Calculated properties

formula; space group; system; functional; remark; ionization potential (IP) [eV]; experimental value
K2CdGeSe4(100); I-42m, #121; 4.0 Å thick film; PBEsol; -; 5.54; -
Ba2MgAsSb(100); Cmc21, #36; 7.1 Å thick film; r2SCAN; -; 3.54; -
BiSF; P3m1, #156; 2D slab, 2 monolayers; r2SCAN+rVV10; doubtful; 7.27; -
rock-salt lithium iodide(110); -; 8.4 Å thick film; sX-LDA; -; 6.63; LiI (Fm-3m): ionisation energy = 7.3 eV (photoemission threshold)
MgHgZn2Te4; P3m1; (11-20) surface, 11.0 Å film; HSE06; -; 5.65; -
SrZn2As2(100); I4/mmm, #139; 8.0 Å thick film; HSE06; -; 4.08; -
FeBi2F8(110); C2/m, #12; 11.5 Å thick film; BEEF-vdW; -; 4.73; -
K3Cl2I(11-20); P-3m1, #164; 11.4 Å thick film; r2SCAN; -; 5.46; -